Simulation summary

At the r2SCAN on HSE06 geometries level, manganese substituting for magnesium (MnMg) in rock-salt MgO (charge +2, spin 3/2, about Oh symmetry, nucleus: Mg with 6 O at 2.06 to 2.13 Å, 3.0 Å from the atom with the most spin, mean of 12 alike) (remark: the isotropic part lacks core polarization) shows an isotropic part of the ²⁵Mg hyperfine tensor of -0.57 MHz and an anisotropic ²⁵Mg hyperfine coupling constant b (A∥ = a + 2b) of -0.20 MHz.